DFT results

[DFT (r2SCAN)] tetragonal SnGe2O6 (P42/mnm, no. 136): formation energy per atom = -1.79 eV per atom
[SCAN] chalcopyrite cadmium silicon arsenide: formation energy per atom = -0.17 eV per atom; vs experimental value: formation enthalpy -74.5 kJ/mol, or -0.193 eV/atom
[HSE06+D3] Cs4Ca3As2S2 (Cccm): formation energy per atom = -1.28 eV per atom
[hybrid DFT (HSE06)] GaLiSi2O6 clinopyroxene (C2/c, no. 15): formation energy per atom = -2.59 eV per atom
[DFT (r2SCAN)] tetragonal W6Y3Sr4Ba2N18 (I4/mmm, no. 139): formation energy per atom = -1.19 eV per atom
[r²SCAN+rVV10] monoclinic Cd3AsCl3 (Pm, no. 6): formation energy per atom = -0.90 eV per atom
[DFT-PBEsol] cubic cobalt(II) sulfide (CoS) (F-43m, no. 216): formation energy per atom = -0.40 eV per atom; vs experimental value: CoS (NiAs type, P63/mmc): formation enthalpy -20 kcal/mol
[DFT (r2SCAN)] La2Rh3Si (R-3m): formation energy per atom = -0.92 eV per atom
[DFT (r2SCAN)] Tl12SiO4(TeO3)4 (I-43m): formation energy per atom = -1.01 eV per atom
[hybrid DFT (HSE06)] cubic W3N4 (I-43d, no. 220): formation energy per atom = 0.47 eV per atom
[r²SCAN+rVV10] monoclinic Ta2SiTe4 (P21/c, no. 14): formation energy per atom = -0.44 eV per atom
[DFT (r2SCAN)] tetragonal V7Sc3C8 (I4/m, no. 87): formation energy per atom = -0.65 eV per atom
[DFT (r2SCAN)] GaGeAsO6 (P42nm): formation energy per atom = -1.69 eV per atom
[r²SCAN+rVV10] triclinic Bi17GdAs6Te18 (P1, no. 1): formation energy per atom = -0.21 eV per atom
[DFT (r2SCAN)] orthorhombic Zn2Ir2B (Immm, no. 71): formation energy per atom = -0.33 eV per atom
[r²SCAN+rVV10] Sr2IrBe (R3m): formation energy per atom = -0.28 eV per atom